crystal  symmetry  system  theory  result
AgY5  P4/mmm, tetragonal  -  r2SCAN  lattice parameter a 3.580 Å; cell length c 14.19 Å
copper zinc silicon sulfide  Pmn2_1, orthorhombic  Ge_Zn defect, 1-in-4 replacement  HSE06  lattice parameter a 7.594 Å; length of lattice vector b 6.415 Å; cell length c 6.130 Å; mean distance between the dopant and its 4 nearest neighbours 2.567 Å; ΔV_atom/V_atom 1.854 %